Simulation summary

PBEsol predicts that CoPd₂NiSi₄ [Pm] has a density of states within about 0.4 eV of the Fermi energy of 0.284 states/eV per atom. PBEsol gives CaTiSeO₆ [P312] a G_VRH of 52.84 GPa, an E_Hill of 137.3 GPa, a C11 of 254.3 GPa, a C12 of 126.5 GPa and a C13 of 58.10 GPa. PBEsol predicts that Rb2SrCdSb2 [P-4m2] has a ΔEf of -0.59 eV per atom. HSE06 predicts that cobalt disilicide (CoSi₂) [C2/m] (remark: doubtful: it includes the strain energy of another functional's geometry) has a ΔEf of -0.18 eV per atom. In experiments on CoSi2 (Fm-3m), the formation enthalpy is -24.6 kcal/mol (298 K). HSE06 gives BeP2 [P21/c] (+1% biaxial strain in the (010) plane, other dimensions held) a nearest-neighbor distance averaged over all atoms of 2.159 Å, a minimum first-shell coordination distance d_min of Be of 2.139 Å and a largest Be–ligand distance in the first coordination shell of 2.238 Å. PET-OMat-S (machine-learned potential) predicts that IrPtPd₄Au₂ [I4/mmm] has a mean atomic volume of 15.8 Å³ per atom. HSE06 predicts that Ba₂FePtO₆ [Fm-3m] (ε_biax = -0.8% in the (110) plane) has a largest single-site spin moment (m_max) of 4.126 μ_B. PBEsol predicts that Mg₄CuO₅ [Immm] (remark: doubtful: the average over energy may be far from the value at the Fermi level itself, and can even change the other way) has a density of states within about 0.2 eV of the Fermi energy of 0.323 states/eV per atom. r²SCAN+SOC predicts that Ti₄VIn₃ [I4/mmm] (+3% [100] uniaxial strain) has a mean atomic volume of 18.0 Å³ per atom. PBEsol gives TiNb2Mo4 [R3m] a ΔEf of 0.27 eV per atom. vdW-DF3-opt1 predicts that C₄Cl₆ [C2/m] (under 3 GPa) (remark: doubtful) has a me* of 1.07 m₀. LAK predicts that Cs₄Ca₂Cl₄IBr₃ [Amm2] (-1% [010] uniaxial strain) has a calculated minimum direct band gap of 4.811 eV. PET-OMAD-S (machine-learned potential) gives 1T-NbS2 [P-3m1] (remark: doubtful: it includes the strain energy of another functional's geometry) a ΔEf of -1.09 eV per atom. Experiment gives NbS2 (phase not stated) a formation enthalpy of -356 kJ/mol (298.15 K). PBEsol gives Ge₆SSeTe₄ [Cm] a d_avg (Ge site to first-shell neighbours) of 2.790 Å. PBEsol predicts that Cu₃In₂ [C2/m] has a mean atomic volume of 15.8 Å³ per atom. SevenNet-l3i5 (machine-learned potential) predicts that Ni₇Ge [P-6m2] (remark: without LO-TO splitting) has a highest optical phonon frequency at Γ of 289 cm⁻¹.